Compound; Space group; System; expt.; Method; Remark; Result
Be2Zn2TeSe3; No. 6; (100) in-plane biaxial strain of +2%; -; r²SCAN; -; "a-axis lattice constant 6.391 angstrom; lattice constant b 3.960 angstrom; cell length c 6.921 angstrom; ρ_calc 4.866 g/cm3; nearest-neighbor distance averaged over all atoms 2.356 angstrom; min. Se–1NN distance 2.259 angstrom"
pyrite-type zinc peroxide; -; -; a = 4.871 Å (cubic, X-ray diffraction), density = 5.6 g/cm³ (cubic, X-ray density, Z = 4); r²SCAN; -; "a-axis lattice constant 4.873 angstrom; ρ_calc 5.591 g/cm3; nearest-neighbor distance averaged over all atoms 1.687 angstrom; min. O–1NN distance 1.481 angstrom; maximum first-shell bond length around oxygen 1.481 angstrom"
YGe2; No. 11; -; -; r²SCAN; -; "a-axis lattice constant 3.973 angstrom; lattice constant b 3.877 angstrom; cell length c 8.613 angstrom; ρ_calc 6.025 g/cm3; nearest-neighbor distance averaged over all atoms 2.743 angstrom; average distance from Ge to its 2 nearest neighbors 2.637 angstrom"
CdGaAlSSe3; No. 1; -; -; r²SCAN; -; "a-axis lattice constant 5.742 angstrom; lattice constant b 5.790 angstrom; cell length c 6.676 angstrom; ρ_calc 4.482 g/cm3; nearest-neighbor distance averaged over all atoms 2.371 angstrom; average distance from Se to its 3 nearest neighbors 2.489 angstrom"
Sn4PbSe5; No. 87; under an applied pressure of 8 GPa; -; PBEsol; -; "a-axis lattice constant 9.112 angstrom; cell length c 5.761 angstrom; ρ_calc 7.477 g/cm3; nearest-neighbor distance averaged over all atoms 2.859 angstrom; min. Sn–1NN distance 2.853 angstrom; maximum first-shell bond length around tin 2.882 angstrom"
Ag6AsPS8; No. 6; -1.6% axial strain in the [100] direction; -; HSE06; -; "a-axis lattice constant 6.521 angstrom; lattice constant b 7.866 angstrom; cell length c 6.984 angstrom; ρ_calc 4.679 g/cm3; nearest-neighbor distance averaged over all atoms 2.277 angstrom; min. S–1NN distance 2.047 angstrom"
rock-salt titanium nitride; -; -; a = 4.24 Å, density = 5.43 g/cm³ (face-centred cubic); r²SCAN; -; "a-axis lattice constant 4.232 angstrom; ρ_calc 5.420 g/cm3; nearest-neighbor distance averaged over all atoms 2.116 angstrom; min. Ti–1NN distance 2.116 angstrom; maximum first-shell bond length around titanium 2.116 angstrom"
KNa4Cl5; R-3m; -; -; HSE06; -; "a-axis lattice constant 4.084 angstrom; cell length c 50.41 angstrom; ρ_calc 2.109 g/cm3; nearest-neighbor distance averaged over all atoms 2.874 angstrom"
LaYSeS; No. 8; -; -; r²SCAN; -; "a-axis lattice constant 7.067 angstrom; lattice constant b 4.081 angstrom; cell length c 7.240 angstrom; ρ_calc 5.699 g/cm3; nearest-neighbor distance averaged over all atoms 2.831 angstrom; average distance from Y to its 6 nearest neighbors 2.835 angstrom"
La2CuZnSi2; P-6m2; -; -; r²SCAN; -; "a-axis lattice constant 4.195 angstrom; cell length c 8.694 angstrom; ρ_calc 5.801 g/cm3; nearest-neighbor distance averaged over all atoms 2.681 angstrom"
Ga2TeS; No. 186; under an applied pressure of 4 GPa; -; HSE06+D3; -; "a-axis lattice constant 3.753 angstrom; cell length c 15.42 angstrom; ρ_calc 5.281 g/cm3; nearest-neighbor distance averaged over all atoms 2.429 angstrom; min. S–1NN distance 2.374 angstrom; maximum first-shell bond length around sulfur 2.374 angstrom"
HfZr2Se3Te3; No. 156; under an applied pressure of 4.5 GPa; -; r²SCAN+D3(BJ); -; "a-axis lattice constant 3.754 angstrom; cell length c 18.53 angstrom; ρ_calc 7.201 g/cm3; nearest-neighbor distance averaged over all atoms 2.741 angstrom; min. Hf–1NN distance 2.655 angstrom; maximum first-shell bond length around hafnium 2.657 angstrom"
Cu3AgIn; No. 8; under an applied pressure of 5 GPa; -; r²SCAN; -; "a-axis lattice constant 7.944 angstrom; lattice constant b 4.053 angstrom; cell length c 5.534 angstrom; ρ_calc 9.788 g/cm3; nearest-neighbor distance averaged over all atoms 2.556 angstrom; min. Cu–1NN distance 2.498 angstrom"
ZrTiSnS6; No. 8; -; -; r²SCAN+D3(BJ); -; "a-axis lattice constant 13.19 angstrom; lattice constant b 3.581 angstrom; cell length c 8.654 angstrom; ρ_calc 3.794 g/cm3; nearest-neighbor distance averaged over all atoms 2.472 angstrom; conventional unit cell angle β 105.4 °"
CrSiTe3; R-3; -; a = 6.747 Å (hexagonal), density = 5.621 g/cm³ (hexagonal, calculated from X-ray cell); r²SCAN+D3(BJ); -; "a-axis lattice constant 6.797 angstrom; cell length c 20.79 angstrom; ρ_calc 5.545 g/cm3; nearest-neighbor distance averaged over all atoms 2.520 angstrom; min. Si–1NN distance 2.270 angstrom; maximum first-shell bond length around silicon 2.517 angstrom"
VWPt2; No. 12; -; -; PBEsol; -; "a-axis lattice constant 5.358 angstrom; lattice constant b 8.039 angstrom; cell length c 2.686 angstrom; ρ_calc 17.94 g/cm3; nearest-neighbor distance averaged over all atoms 2.679 angstrom; average distance from V to its 12 nearest neighbors 2.737 angstrom"
Pb3SnSSe3; Cm; -; -; HSE06; -; "a-axis lattice constant 14.32 angstrom; lattice constant b 4.298 angstrom; cell length c 7.472 angstrom; ρ_calc 7.392 g/cm3; nearest-neighbor distance averaged over all atoms 2.911 angstrom; conventional unit cell angle β 99.57 °"
Sc6CuAuIn4; No. 139; (001) in-plane biaxial strain of -1.5%; -; r²SCAN; -; "a-axis lattice constant 4.646 angstrom; cell length c 23.16 angstrom; ρ_calc 6.572 g/cm3; nearest-neighbor distance averaged over all atoms 2.980 angstrom; min. Sc–1NN distance 2.861 angstrom; maximum first-shell bond length around scandium 3.338 angstrom"
La2InGaO6; R-3; -; -; HSE06; -; "a-axis lattice constant 5.719 angstrom; cell length c 13.62 angstrom; ρ_calc 7.210 g/cm3; nearest-neighbor distance averaged over all atoms 2.078 angstrom"
In3GaAs4; No. 25; -; -; r²SCAN; -; "a-axis lattice constant 4.236 angstrom; lattice constant b 8.491 angstrom; cell length c 5.998 angstrom; ρ_calc 5.495 g/cm3; nearest-neighbor distance averaged over all atoms 2.552 angstrom"
RuPSe; P21/c; +2.25% biaxial strain in the (001) plane; unstrained RuPSe (arsenopyrite type, P21/c): density = 7.14 g/cm³ (298 K, X-ray density); r²SCAN; -; "a-axis lattice constant 6.069 angstrom; lattice constant b 6.083 angstrom; cell length c 5.997 angstrom; ρ_calc 6.867 g/cm3; nearest-neighbor distance averaged over all atoms 2.413 angstrom; min. P–1NN distance 2.401 angstrom"
Fe5Al4Si; No. 123; (110) in-plane biaxial strain of +3%; -; PBEsol; -; "a-axis lattice constant 2.831 angstrom; cell length c 14.60 angstrom; ρ_calc 5.901 g/cm3; nearest-neighbor distance averaged over all atoms 2.424 angstrom; min. Fe–1NN distance 2.354 angstrom; maximum first-shell bond length around iron 3.007 angstrom"
Ca5VO6; No. 12; -2% axial strain in the [010] direction; -; HSE06; not the ground state; "a-axis lattice constant 5.795 angstrom; lattice constant b 9.795 angstrom; cell length c 5.786 angstrom; ρ_calc 3.722 g/cm3; nearest-neighbor distance averaged over all atoms 2.297 angstrom; min. V–1NN distance 2.267 angstrom"
TaMoNiAl; No. 216; -; -; r²SCAN; -; "a-axis lattice constant 6.166 angstrom; ρ_calc 10.27 g/cm3; nearest-neighbor distance averaged over all atoms 2.670 angstrom"